According to PBEsol, monoclinic W3Se3S2Te (No. 8) has a mean electron mass of 0.58 m_e. According to WC, CaGeTe2 (P4/mmm) (remark: doubtful: the result may have an error that comes from the set-up or the analysis) has a mean electron mass of 0.12 m_e. At the r2SCAN level, Sn2MgO3 (Pmn21) (+2% biaxial strain in the (001) plane, other dimensions held) (remark: doubtful) shows a mean electron mass of 0.51 m_e. According to optB88-vdW, triclinic ZnAs2F12 (No. 2) (P = 6 GPa) has a mean electron mass of 0.72 m_e. According to PBEsol, 36H-SiC (No. 156) (+4.5% [0001]/[11-20] shear strain) has a mean electron mass of 0.53 m_e. Experiment gives unstrained SiC (alpha, wurtzite, P63mc) an electron mass of 0.6 m_e (300 K). According to PBEsol, β-Li3N (+3% [11-20]/[1-100] shear strain) has a mean electron mass of 0.33 m_e. According to PBEsol+D3(BJ), C3H6N10O3 (P1) (at 2 GPa) (remark: doubtful) has a mean electron mass of 5.12 m_e. According to r2SCAN, rhombohedral LiIBr2 (No. 166) has a mean electron mass of 0.37 m_e.